First-principles data

cluster of 4 W atoms on the clean Ta termination of θ-TaN(0001), most stable configuration found, no reaction with the surface by RPBE (remark: the same calculation in r2SCAN+rVV10 missed its lab check) → binding energy per atom against isolated adatoms (positive if bound) 0.65 eV, energy to detach one atom as an isolated adatom 1.17 eV, energy per atom relative to the bulk metal 1.02 eV, binding energy per atom against free atoms (positive if bound) 6.64 eV, energy to split into adsorbed clusters of 2 and 2 atoms 0.93 eV